Calculated properties

We ran r2SCAN + harmonic transition-state theory on I_i diffusion in W (space group Im-3m) (p(HI) = p(H2) = 1 bar, assuming a dilute solution and no compound formation) (remark: not checked against measurements; the small cell strains the interstitial, raising its energy; the small cell strains the saddle, raising its energy) and found that its log10 permeability in atoms/(m·s) at 100 °C is -189.8, its log10 permeability in atoms/(m·s) at 400 °C is -97.9 and its log10 permeability in atoms/(m·s) at 800 °C is -55.2. When the reaction [C2H3O2]* + MoCl5 → Cl* + [C2H3O2]MoCl4 at a full inhibitor layer of acetic acid (bound by AcOH + OH* → C2H3O2* + H2O; 3.4 per nm²) on a-SiO2 with a surface OH coverage of 4.1 per nm² (1.45 nm² supercell) is calculated with HSE06-D3(BJ)//r2SCAN+rVV10 (remark: not checked against measurements; one patch of a glass that a learned potential made; the slab has a lower form), the ΔE_r for forming the adsorbed products from the non-interacting reactants is -0.88 eV and the overall energy change of reaction from isolated reactants to isolated products is 0.03 eV. We ran ωB97M-V//ωB97X-D3(BJ) on the gas-phase dissociative electron attachment e⁻ + CuI → Cu + I⁻ (remark: not checked against measurements) and found that its thermodynamic energy threshold E_thr at 0 K is -0.14 eV. When a wurtzite-phase Al0.75Y0.25N (0001) layer between two grounded Nb-terminated NbN (111) contacts (8 cation planes in the film, cation-ordered with zigzag chains of the minority species, lattice mismatch taken up by straining the rock-salt NbN, sharp-interface monodomain model) is calculated with HSE06 band edges on the r2SCAN+rVV10 line-up (remark: this method missed its lab check; the electrode is strained by up to 7.4%; an electrode reconstructed), the Schottky barrier for electrons Φ_Bn (P away from the contact) is 0.98 eV, the conduction-band offset from the electrode Fermi level (P toward the interface) is 1.28 eV, the Schottky barrier for holes Φ_Bp (P away from the contact) is 3.06 eV and the p-type Schottky barrier with polarisation pointing towards the interface is 2.75 eV.